First-principles data

Crystal	Space group	Functional	Result
tetragonal Al4Pd3RhLa2	P-4m2	r²SCAN	Re(ε) at 633 nm -6.1; imaginary part of the relative permittivity at 633 nm 15
orthorhombic Ba5HB3O9	C222_1	HSE	calculated VBM–CBM gap 5.11 eV